Simulation summary

Sc2Ti3Sn4 [P2_1/c, No. 14]; r2SCAN; net magnetic moment: 0.27 μB/atom
MnSnSbO6 [C2/c, No. 15]; r2SCAN+U; Curie Weiss temperature: 57 K
BaPd [Pnma]; r2SCAN; interband ε2 (0.5 eV): 33; interband ε2 (0.75 eV): 33; interband ε2 (1 eV): 33; interband ε2 (1.25 eV): 21; interband ε2 (1.5 eV): 15; interband ε2 (2 eV): 11
Sc8CO3N3 [R-3m, No. 166]; r2SCAN; mean Bader charge (Sc): 1.67 e; mean Bader charge (C): -2.17 e; mean Bader charge (O): -1.54 e; mean Bader charge (N): -1.98 e
HfZrFeRu [F-43m, No. 216]; r2SCAN; interband ε2 (3 eV): 22; interband ε2 (5 eV): 12
Ti3Co2Ni [P4/mmm, No. 123]; r2SCAN; interband ε2 (0.5 eV): 63; interband ε2 (0.75 eV): 40; interband ε2 (1 eV): 21; interband ε2 (1.25 eV): 15; interband ε2 (1.5 eV): 15; interband ε2 (2 eV): 14
Cs4CaCd3Cl12 [Im-3m, No. 229]; r2SCAN+rVV10; field gradient's asymmetry (Cd): 0.00
SrZn3Ti4O12 [Im-3]; r2SCAN; gap slope with pressure: 2.4 meV/GPa; computed gap slope with log volume: -0.52 eV; computed least direct gap slope with log volume: -0.52 eV; hydrostatic bulk modulus: 219 GPa
CaIrSn [P-62m, No. 189]; r2SCAN; mean Bader basin volume (Ca): 13.0 Å³; mean Bader basin volume (Ir): 28.9 Å³; mean Bader basin volume (Sn): 22.2 Å³
Ti3AuCN [P-3m1, No. 164]; r2SCAN; formation energy: -1.16 eV/atom
SrMgZn2In2 [P-3m1, No. 164]; r2SCAN; states at the Fermi level per eV per atom of its element (Sr 4d): 0.55; states at the Fermi level per eV per atom of its element (Zn 3d): 0.008; states at the Fermi level per eV per atom of its element (In 5s): 0.025; states at the Fermi level per eV per atom of its element (In 5p): 0.47
Ca2PbF8 [C2/m, No. 12]; HSE06; computed least direct gap: 4.78 eV; computed band gap with spin-orbit coupling: 4.80 eV; computed least direct gap with spin-orbit coupling: 4.80 eV
Ba2Ag3Sn6 [P-62m]; r2SCAN; plasma frequency: 2.95 eV; rms Fermi velocity: 5.12 ×10⁵ m/s; resistivity times mean free path: 32.2 ×10⁻¹⁶ Ω m²; lowest plasma frequency: 2.67 eV; highest plasma frequency: 3.44 eV; resistivity times mean free path along best axis: 23.6 ×10⁻¹⁶ Ω m²
BaRhGa2 [Pmmn, No. 59]; r2SCAN; resistivity times mean free path along worst axis: 46.0 ×10⁻¹⁶ Ω m²
AcMo(BO3)2 [R-3, No. 148]; r2SCAN+U; energy above hull: 26 meV/atom; density: 5.88 g/cm³; formation energy with spin-orbit coupling: -2.891 eV/atom
MgFeRhPd [F-43m, No. 216]; r2SCAN; site moments (Fe): 3.47 μB; site moments (Rh): 0.63 μB; site moments (Pd): 0.24 μB
Ag3AlTe3 [P21/c]; r2SCAN+rVV10; band centre from the valence band top (filled shells, Te 5p): -2.56 eV
Hf3RhAu2Al3 [P-62m, No. 189]; r2SCAN; colour CIELAB (L*): 74; colour CIELAB (a*): 5; colour CIELAB (b*): 1; colour CIELAB (C*): 5
SrGaAlTe4 [P4/nbm, No. 125]; r2SCAN+rVV10 shifted to the HSE06 gap; refractive index at long wavelengths: 2.73; electronic permittivity: 7.48; refractive index at 589 nm: 3.07; birefringence at long wavelengths: 0.254; birefringence at 589 nm: 0.327; onset of direct absorption at 1 per μm: 2.39 eV
MgRhTeO6 [P-31c, No. 163]; r2SCAN; states at Fermi level with spin-orbit coupling: 0.35 per eV per atom
C8H7BrN4 [Pca2_1, No. 29]; r2SCAN+rVV10; field gradient Vzz (Br): 73.5 ×10²¹ V/m²; field gradient's asymmetry (Br): 0.11; quadrupole coupling size (Br): 549 MHz; highest NQR line (Br): 275 MHz
Ba2Cu2US5 [C2/m, No. 12]; r2SCAN; elastic constant (C46): 4.0 GPa
Rb2MnSiS4 [Fddd, No. 70]; r2SCAN+rVV10; mean field temperature: 32 K; Curie Weiss temperature: -34 K
Ba2FeRuO6 [Fm-3m]; r2SCAN+U; mean electron effective mass: 2.30 m_e